Calculated properties

Calculations on a surface Al atom (bonded to 6 Al, and to B of the adsorbate; 0.3 Å above the adsorbate-free surface's top heavy atom) beside the adsorbed product of the step B2H6 → H* + B2H5* (B2H6 dissociates at its B-H bond) on bare Al(111) (coverage 0.91 per nm²) with r2SCAN+rVV10 (remark: the product may have lower forms) yield a length of the shortest aluminum–aluminum bond of 2.80 angstrom, an Al-Al bond length (max) of 3.01 angstrom and an interatomic distance of the Al-B bond (substrate to adsorbate) of 2.17 angstrom.

With rev-vdW-DF2, we obtain for N$_2$H$_4$* on dmpd-precovered Ru(10$\bar{1}$5) (1.2 dmpd/nm²) (1.69 nm² cell, dmpd: 2,4-dimethylpentadienyl) a total net Bader charge summed over the adsorbate atoms of 0.15 e, an adsorption-induced work function change of -0.47 eV and a highest-frequency harmonic mode of the adsorbate of 3409 1/cm.

With r2SCAN, we obtain for grain boundary diffusion of Ru along the Σ5 (310)[001] symmetric tilt grain boundary in fcc Cu (remark: this method missed its lab check) a segregation energy, E$_{seg}$, with respect to the most stable bulk site in Cu (negative for attraction) of -0.28 eV.

With HSE06, we obtain for O_i near the SiO$_2$/4H-SiC(11$\bar{2}$0) interface (0.8 Å from interface 1 in a-SiO$_2$, bonded to 2 Si for q = +1 and to 2 Si for q = -2) (remark: one site in one model; the defect moves or rebonds away from this site; a charge may be bound only by the small cell) a total spin magnetisation in charge state +1 of 1 μ_B, a nearest-neighbor distance of the O atom, to Si, charge state +1 of 1.596 angstrom, an atomic charge of O in the intrinsic atomic orbital basis, charge state +1 of -0.90 e and a Hirshfeld spin on the main spin-bearing atom, O, q = +1 of 0.82 μ_B.